Computed values

Task: estimate the DFT-r2SCAN result for MnFeSiN3 (C2).
Answer: atomic volume 11 Å3/atom

Task: estimate the r2SCAN+U+rVV10 result for lanthanum manganese gallium oxide (La2MnGaO6) (P21/c).
Answer: enthalpy of formation -3.0 eV per atom

Task: estimate the DFT-r2SCAN result for cesium potassium aluminum phosphide (Cs2KAlP2) (Ibam).
Answer: enthalpy of formation -0.6 eV per atom

Q: What does HSEsol give for magnesium sulfide (MgS2) (Pnnm)?
A: The calculated minimum vertical gap between the valence and conduction bands is 2.99 eV and the density ρ is 2.58 g/cc.

Task: estimate the DFT-r2SCAN result for ThCr2Si2-type YIr2Si2.
Answer: enthalpy of formation -1.2 eV per atom

Task: estimate the DFT-HSE06 result for NaLuW2O8 (P-3m1).
Answer: calculated minimum vertical gap between the valence and conduction bands 6.30 eV

Q: What does DFT-PBE give for NiMnTe (F-43m)?
A: The enthalpy of formation is -0.1 eV per atom.

In the lab, LiF (Fm-3m) shows a band gap of 13.6 eV (direct) and a density of 2.64 g/cm³ (single crystal, 295.4 K).
Q: What does DFT-HSE06 give for lithium fluoride (LiF) (Cmc21)?
A: The calculated minimum vertical gap between the valence and conduction bands is 8.74 eV and the density ρ is 1.93 g/cc.

Q: What does DFT-PBE give for cesium strontium vanadium oxide (CsSrVO4) (P21/m)?
A: The density ρ is 3.79 g/cc, the energy above the convex hull of competing phases is -21 meV per atom and the atomization energy per atom is 5.50 eV per atom.

Q: What does DFT-PBEsol give for lutetium rhenium oxide (Lu5Re2O12) (C2/m)?
A: The density ρ is 10.20 g/cc and the Fermi-level density of states is 0.22 per eV per atom.

Task: estimate the r2SCAN+rVV10 result for barium phosphide (Ba3P14) (P-4m2).
Answer: net spin moment 0.0 μ_B/atom

Q: What does DFT-r2SCAN give for CaTiMoO5 (Pmn21)?
A: The calculated minimum vertical gap between the valence and conduction bands is 0.60 eV.

Q: What does r2SCAN+rVV10 give for zirconium titanium sulfide (ZrTi2S6) (P21/m)?
A: The enthalpy of formation is -1.6 eV per atom.

Task: estimate the r2SCAN+rVV10 result for GdOCl (P4/nmm).
Answer: largest atomic magnetic moment 6.85 μB, J_s 0.00 T and FM stabilisation energy against the most favourable competing order -4 meV per magnetic atom

Q: What does r2SCAN+rVV10 give for barium thorium bromide (BaThBr6) (Pmma)?
A: The density ρ is 5.68 g/cc, the energy above the convex hull of competing phases is 45 meV per atom and the atomization energy per atom is 4.34 eV per atom.

Q: What does DFT-PBE give for Sr2NI (R-3m)?
A: The density ρ is 4.79 g/cc, the energy above the convex hull of competing phases is -108 meV per atom and the atomization energy per atom is 3.54 eV per atom.